hybrid DFT (HSE06) predicts that KGeTaO5 in P-1 has a computed bandgap of 5.08 eV. DFT (r2SCAN) gives LiIr2Sn2Ge2 in R-3m a modulus of rigidity of 20 GPa and a Young's modulus (Y) of 57 GPa.